Computed values

At the WC level, Al-site Zn in ordered InGa0.5Al0.5O3 (P-6m2, No. 187) (1-in-4 replacement) (remark: doubtful: a missing or small moment may come from starting with too little spin, or none) shows a calculated widest gap near the Fermi level of 1.655 eV and a calculated gap between filled and empty levels of 0.000 eV. According to PBE+D3(BJ), a two-dimensional crystal of In3Ga3S2Se4 (Cm, No. 8) (1-layer slab) has a cleavage energy of 0.30 J/m2.